{"compound": "In5Ga3Se7S", "space_group": "P3m1", "system": "at 2 GPa", "method": "r²SCAN-L", "calculated band gap [eV]": 0.8}